Calculated properties

La₃YIn₄S₁₂ [Pm] by DFT-r2SCAN (remark: doubtful: the cell and its end members may not have kept one structure) -> ΔH_mix relative to YInS₃ (Pnma) and LaInS₃ (Pnma) 2.756 meV atom⁻¹